Tl$_2$WO$_4$ [P$\bar{3}$m1], electrons in the conduction band; r2SCAN+SOC; Seebeck coefficient at 900 K (doping 1e+18 per cm³) -754 μV/K; Seebeck coefficient at 900 K (doping 1e+19 per cm³) -556 μV/K; Seebeck coefficient at 900 K (doping 1e+20 per cm³) -357 μV/K; Seebeck coefficient at 900 K (doping 1e+21 per cm³) -159 μV/K
monoclinic SiP$_2$O$_7$, hole carriers; HSE06+SOC (remark: The holes are so heavy that they may hop rather than move in bands, which the calculation assumes); Seebeck coefficient at 900 K (doping 1e+18 per cm³) 790 μV/K; Seebeck coefficient at 900 K (doping 1e+19 per cm³) 591 μV/K; Seebeck coefficient at 900 K (doping 1e+20 per cm³) 392 μV/K; Seebeck coefficient at 900 K (doping 1e+21 per cm³) 190 μV/K